According to rev-vdW-DF2, the reaction AlI* → Al* + I* on Al-terminated θ-CuAl2(001) (remark: this method missed its lab check) has an activation energy (Ea) relative to the adsorbed reactant state of 0.07 eV and a transition-state level on the energy profile, with the gas-phase reactant as zero of -1.85 eV. At the r²SCAN+rVV10 level, wurtzite-type GaN with gadolinium substituted on 16.7% of the cation sites ((0001) film, equibiaxial strain -1%, one SQS realization (Ga40Gd8N48), single polarization domain) (remark: not checked against measurements) shows a piezoelectric tensor component e33 of 0.99 C m⁻², a piezoelectric tensor component e31 of -0.61 C m⁻², a piezoelectric tensor component e15 of -0.43 C m⁻² and an e31,f of -0.99 C m⁻². At the CCSD(T)//ωB97X-D3(BJ) level, the gas-phase dissociative electron attachment e⁻ + MoF2 → MoF⁻ + F (remark: not checked against measurements; a ground state's spin is unsure) shows a thermodynamic threshold (T = 0 K) of 4.31 eV. At the HSE06 on r²SCAN geometries level, an O atom (bonded to 1 In, 2 Ga and 1 Zn; 2.93 Å from the defect) at an O vacancy (charge 0; the missing O was bonded to 1 In, 1 Ga and 1 Zn; nearest metals Zn at 1.7 Å, Ga at 1.7 Å, In at 2.5 Å, Ga at 2.6 Å and In at 2.9 Å) in glassy InGaZnO4 (remark: such values missed their lab check; a learned potential made the glass; includes a lasting rearrangement of the glass; the sign means little, as η is near 1) shows a ¹⁷O quadrupole coupling constant (C_Q) of -2.16 MHz. According to transition-state theory on optB88-vdW//r²SCAN+rVV10, the reaction Ru(EtCp)2 → C14H17Ru* + H* (by C-H scission, on the surface's metal atoms; Ru(EtCp)2 = bis(ethylcyclopentadienyl)ruthenium) at a full inhibitor layer of benzotriazole (bound by benzotriazole → C6H4N3* + ½ H2; 5.0 per nm²) on clean TiN(100) (10 Pa gas pressure, 1.78 nm² cell) (remark: not checked against measurements; from a constrained structure, not a true saddle; the final products' energy is unknown; with estimated vibrations) has a log10 of the net rate per site in s⁻¹ at 150 °C, ignoring competing reactions of -51.8, a log10 of the net rate per site in s⁻¹ at 250 °C, ignoring competing reactions of -42.0 and a log10 of the net rate per site in s⁻¹ at 350 °C, ignoring competing reactions of -35.4. At the r²SCAN on HSE06 geometries level, a N-on-O substitution in MgO (charge +2, spin 1/2, about C2v symmetry, nucleus: Mg with 5 O at 2.01 to 2.11 Å and 1 N at 2.33 Å, 2.33 Å from the atom with the most spin, mean of 2 alike) (remark: this charge is never the stable one; the isotropic part lacks core polarization) shows a ²⁵Mg Fermi contact term a_iso of -0.26 MHz and an anisotropic ²⁵Mg hyperfine coupling constant b (A∥ = a + 2b) of -0.97 MHz. According to rev-vdW-DF2 on r²SCAN+rVV10 geometries, the reaction Si-O + HF → Si-F + H-O of one molecule with one Si-O bond in Si4O5N2 with an amorphous structure (single site chosen for a low-energy transition state: bond length 1.64 Å, Si under attack with 3 O and 1 N neighbors, departing O with 2 Si neighbors and a bond angle of 125°) (remark: barely checked against measurements; a learned potential made the glass; probably about 0.2 eV too low, to judge by coupled cluster on molecules; the attacked bond doesn't fully break) has an energy of the transition state with respect to the separated reactants (free molecule and glass) of 0.28 eV and a transition-state energy above the molecule's lowest state beside the bond of 0.50 eV. According to r²SCAN on r²SCAN+rVV10 geometries, a surface N atom (bonded to H and Si, and to Si of the adsorbate; level with the adsorbate-free surface's top heavy atom) beside the adsorbed product of the step N-H* + SiMe3(NMe2) → N-SiMe3* + HNMe2 on (101) facet of SiO2 in the α-cristobalite phase capped with 4.9 NH2 per nm² (0.61 nm⁻² coverage) (remark: one of several forms of this termination; the surface is metastable, as it has a lower form; the product may have lower forms) has a Q_Bader of N (ground state) of -2.00 e and a Bader charge on core-ionised N, counting the hole's positive charge of -1.57 e.